Simulation summary

| Formula | Symmetry | Case | Method | Remark | Lowest antisite pair formation energy [eV] |
|---|---|---|---|---|---|
| Ca4N4Sn | P-1 | - | HSE | - | 2.00 |
| La2PtSi | Amm2 | - | r²SCAN | - | 0.26 |
| Ca3La2Pb3 | P6_3/mcm | - | r²SCAN | - | 0.22 |
| Ni16Si7V6 | Fm-3m | - | r²SCAN | - | 1.54 |
| Cu3Au-type MnPd3 | - | elements: metals | r²SCAN | - | 0.32 |
| X2-scandium oxyorthosilicate | C2/c | - | r²SCAN | - | 3.10 |
| KMg3NaO4 | P-1 | elements: metals | r²SCAN | - | -0.44 |
| Li5S4Y | Immm | - | r²SCAN | - | 1.64 |
| tetragonal Mn2B | I4/mcm | - | r²SCAN | - | 3.34 |
| Sb3Te6Y | R3m | elements: metals | r2SCAN+rVV10 | - | -0.24 |
| Mn2Ni | I4/mmm | elements: metals | r²SCAN | - | 0.80 |
| Co2GeO4 (cobalt orthogermanate) | Fd-3m | - | r2SCAN+U | - | 1.76 |
| Ba8O24Ti7Zr | I4mm | - | r²SCAN | - | 0.00 |
| Ca3Rh2Sb3 | Cmcm | - | r²SCAN | another defect is cheaper | 2.41 |
| chalcopyrite silver gallium telluride | - | - | HSE | - | 1.18 |
| L21 AlCu2Sc | - | - | r²SCAN | - | 1.25 |
| stannite Ag2CdS4Sn | - | - | r²SCAN | - | 0.21 |
| MnPt2Sc | P4/mmm | - | r²SCAN | - | 0.73 |
| Ga2Mg3Sr | C2/m | - | r²SCAN | - | 0.79 |
| LuInO3 | P63cm | - | r²SCAN | - | 0.78 |
| Co3Th7 | P6_3mc | - | r²SCAN | another defect is cheaper | 3.33 |
| CuN2Ti4 | Cmcm | - | r²SCAN | - | 3.85 |
| ZnSnSbP | Cc | - | r2SCAN+rVV10 | - | 0.61 |
| Ho2Ir2Si | C2/c | - | r²SCAN | - | 1.10 |
| ilmenite-type magnesium metastannate | R-3 | elements: metals | r2SCANh | - | 0.72 |
| SrTm2S4 | Pnma | - | r²SCAN | - | 1.64 |
| chalcopyrite magnesium silicon arsenide | - | - | r2SCAN+rVV10 | - | 1.75 |
| Ho5Os2Te2 | Cmcm | elements: metals | r²SCAN | another defect is cheaper | 2.06 |